r2SCAN+rVV10 run on AlN(10-10), with one F on each top Al and one H on each top N, after adsorbing 2.2 HF per nm², surface unit cell of 0.93 nm² (remark: a rebuilt layer, which a real surface needn't reach; from a provisional projection) finished: average H–N ICOHP of added H bonded to 1 N = -8.73 eV, average H–N ICOBI of added H atoms coordinated to 1 N = 0.85
r2SCAN+rVV10 run on pristine GaN(101̄0) after adsorption of 4.1 HF/nm², surface unit cell of 0.99 nm² (remark: from a provisional projection) finished: average H–N ICOHP of added H bonded to 1 N = -8.72 eV, average H–N ICOBI of added H atoms coordinated to 1 N = 0.84
r2SCAN+rVV10 run on aminated monoclinic HfO₂(001) (3.8 bridging NH₂/nm², 3.8 bridging OH/nm²) after adsorption of 1.9 HCl/nm², surface unit cell of 1.05 nm² (remark: a rebuilt layer, which a real surface needn't reach; from a provisional projection; the starting surface has a lower form) finished: average H–N ICOHP of added H bonded to 1 N = -8.72 eV, average H–N ICOBI of added H atoms coordinated to 1 N = 0.86
r2SCAN+rVV10 run on 2.7 nm⁻² HCl adsorbed on β-Si₃N₄(0001) with 6.0 nm⁻² NH₂ and 6.0 nm⁻² NH, surface unit cell of 1.50 nm² (remark: from a provisional projection) finished: average H–N ICOHP of added H bonded to 1 N = -8.29 eV, average H–N ICOBI of added H atoms coordinated to 1 N = 0.77
r2SCAN+rVV10 run on initially bare TiN(100), after adsorbing 5.6 H per nm², 0.71 nm² cell (remark: a rebuilt layer, which a real surface needn't reach; from a provisional projection) finished: average H–N ICOHP of added H bonded to 1 N = -9.04 eV, average H–N ICOBI of added H atoms coordinated to 1 N = 0.86